{"compound": "Y2CrO5", "space_group": "Pnma", "method": "r2SCAN+U", "ΔH_f [eV atom⁻¹]": -3.28}